1. Mg2GaCr3S8 (#166): HSE06 calculated least direct gap 2.38 eV
2. Na2CdThS4 (P2/m): r²SCAN + spin-orbit coupling r2SCAN gap with the coupling 2.47 eV
3. Ca2La2Co (#123): r²SCAN net magnetic moment 0.00 μB per atom
4. BaSb2Xe5F22 (#69): HSE06 calculated band gap 4.71 eV
5. C10H10CoI (#63): r²SCAN+rVV10 bulk modulus 11 GPa
6. KCaBe2(BO3)2F (#163): r²SCAN shifted to the HSE06 gap refractive index at 589 nm (across c) 1.61, refractive index at 589 nm (along c) 1.57
7. PdCrF6 (#2): r²SCAN+U formation energy -2.23 eV per atom
8. Sc2Ru6BC (#225): r²SCAN wavelength (dip in reflectance) 550 nm, reflectance (dip in reflectance) 41 %
9. Mg8IrAg2 (#12): r²SCAN mean Bader charge (Mg) 1.44 e, mean Bader charge (Ir) -5.34 e, mean Bader charge (Ag) -3.09 e
10. CaPd3F9 (#9): HSE06 calculated band gap 2.20 eV
11. Ti2Pd8Ge (Immm): r²SCAN unscreened plasma energy of free electrons 2.42 eV, least unscreened plasma energy over polarisations 1.64 eV, lowest plasmon 22.62 eV, sunlight absorbed by an opaque piece 41 %, daylight through a 10 nm film 13 %, width of hyperbolic range 0.00 eV
12. C8H6AgN3O2 (#14): r²SCAN+rVV10 shear modulus 5.3 GPa, Young's modulus 14.4 GPa, Poisson ratio 0.36, density 2.35 g/cm³, hydrostatic bulk modulus 15.4 GPa, universal anisotropy index 9.6
13. TaFe4Ir (F-43m): r²SCAN unscreened plasma energy of free electrons 2.99 eV, lowest plasmon 21.59 eV, sunlight absorbed by an opaque piece 39 %, daylight through a 10 nm film 15 %, mean interband ε2 from 800 to 2500 nm 51
14. Ba2GeTe4 (#40): r²SCAN+rVV10 shear modulus 11.8 GPa, Young's modulus 30.2 GPa, Poisson ratio 0.28, density 5.26 g/cm³, hydrostatic bulk modulus 22.3 GPa, universal anisotropy index 0.18
15. sillimanite (Al2SiO5) (Pnma): r²SCAN electron density of states mass 0.43 m_e, effective density of conduction states at 300 K 7.1e+18 per cm³, distance to the next conduction band 2.35 eV, hole mass 3.5 m_e, hole density of states mass 7.5 m_e, effective density of valence states at 300 K 5.2e+20 per cm³
16. Tl2VBr4 (#55): HSE06 calculated least direct gap 2.11 eV, calculated band gap with spin-orbit coupling 1.81 eV
17. ZnW2O6 (#9): r²SCAN+U net magnetic moment 0.11 μB per atom
18. Au2SeBr3 (P-1): r²SCAN+rVV10 calculated least direct gap with spin-orbit coupling 0.44 eV
19. CaLa2ZrAs4 (#10): r²SCAN+rVV10 bulk modulus 76 GPa
20. Sc4ZnGaAl2 (#166): r²SCAN width of hyperbolic range 0.00 eV, mean interband ε2 from 800 to 2500 nm 16
21. triclinic iron orthovanadate: r²SCAN+U electron mass (at 16° from [1−10]) 15 m_e, electron mass (at 6° from [110]) 23 m_e
22. BaCu2GeSeS3 (P1): r²SCAN shifted to the HSE06 gap calculated onset above band gap 0.89 eV, onset of direct absorption at 10 per μm 3.11 eV, direct absorption at 589 nm 0.59 per μm, efficiency of an ideal solar cell 0.5 μm thick by direct absorption 15.6 %
23. K3Ho3PaS8 (#166): r²SCAN+rVV10 (remark: 4f levels left out) energy above hull 21 meV/atom, density 4.49 g/cm³, net moment without 4f moments 0.00 μB per formula unit, formation energy with spin-orbit coupling -2.120 eV/atom
24. Mg2Pt3Cu2 (#65): r²SCAN quadrupole coupling size (Cu) 9.79 MHz, highest NQR line (Cu) 4.90 MHz
25. Ca3MgAg2 (#123): r²SCAN field gradient Vzz (Mg) -0.25 ×10²¹ V/m², field gradient's asymmetry (Mg) 0.00, quadrupole coupling size (Mg) 1.23 MHz, highest NQR line (Mg) 0.368 MHz, field gradient Vzz (Ag) -1.12 ×10²¹ V/m², field gradient's asymmetry (Ag) 0.00
26. YMoGe (#62): r²SCAN mean Bader charge (Y) 1.57 e, mean Bader charge (Mo) -0.14 e, mean Bader charge (Ge) -1.44 e
27. BaCuIrO6 (C2): r²SCAN calculated band gap 0.57 eV
28. SrCuMg(PO4)2 (#2): r²SCAN electron mass (at 12° from [110]) 11 m_e, electron mass (at 12° from the normal to the ab plane) 45 m_e
29. BaCa5Mg6 (Cmmm): r²SCAN nearest neighbours (Ca–Mg) 3.38 Å, nearest neighbours (Ba–Mg) 3.56 Å
30. MgVF5 (C2/c): r²SCAN+U mean electron effective mass 31.00 electron masses
31. Sr6ZnTc2O12 (C2/m): r²SCAN mean Bader charge (Sr) 1.60 e, mean Bader charge (Zn) 1.37 e, mean Bader charge (Tc) 2.29 e, mean Bader charge (O) -1.30 e
32. SrMg14CoO16 (#47): r²SCAN+U shifted to the HSE06 gap onset of direct absorption at 1 per μm 5.65 eV, calculated onset above band gap 1.19 eV, onset of direct absorption at 10 per μm 5.72 eV, direct absorption at 589 nm 0.00 per μm, efficiency of an ideal solar cell 0.5 μm thick by direct absorption 0.0 %